Calculations on one N2 molecule in a-Na2Si2O5 with rev-vdW-DF2 on r2SCAN+rVV10 geometries (remark: not checked against measurements; a learned potential made the glass) yield a solution energy at the lowest site (from the free gas, negative if bound, median over 5 cells) of 0.07 eV. Calculations on one HCl molecule in a-TiSi2O6 with PBE0-D3(BJ) on r2SCAN+rVV10 geometries (remark: not checked against measurements; a learned potential made the glass; for the intact gas, which may also react with the glass; in some cells counted from a lower form of the glass) yield a solution energy at the lowest site (from the free gas, negative if bound, median over 5 cells) of -0.41 eV. With r2SCAN on r2SCAN+rVV10 geometries, we obtain for one N2 molecule in a-Y2O3 (remark: not checked against measurements; a learned potential made the glass; in some cells counted from a lower form of the glass) a solution energy at the lowest site (from the free gas, negative if bound, median over 5 cells) of 0.64 eV. Calculations on one N2 molecule in a-Al3O3N with r2SCAN on r2SCAN+rVV10 geometries (remark: not checked against measurements; a learned potential made the glass; for the intact gas, which may also react with the glass) yield a solution energy at the lowest site (from the free gas, negative if bound, median over 5 cells) of 2.11 eV. With rev-vdW-DF2 on r2SCAN+rVV10 geometries, we obtain for one Ar atom in a-As2Se3 (remark: not checked against measurements; a learned potential made the glass) a solution energy at the lowest site (from the free gas, negative if bound, median over 5 cells) of -0.03 eV. With r2SCAN on r2SCAN+rVV10 geometries, we obtain for one Kr atom in a-GeSe2 (remark: not checked against measurements; a learned potential made the glass; in some cells counted from a lower form of the glass) a solution energy at the lowest site (from the free gas, negative if bound, median over 5 cells) of 0.07 eV. Calculations on one H2 molecule in a-CaMgSi2O6 with PBE0-D3(BJ) on r2SCAN+rVV10 geometries (remark: not checked against measurements; a learned potential made the glass) yield a solution energy at the lowest site (from the free gas, negative if bound, median over 5 cells) of -0.06 eV. With r2SCAN on r2SCAN+rVV10 geometries, we obtain for one N2 molecule in BSG dielectric containing four boron atoms per 15 silicon atoms (represented by Si30B8O72) (remark: not checked against measurements; the glass is a bond-switching model) a solution energy at the lowest site (from the free gas, negative if bound, median over 5 cells) of -0.10 eV.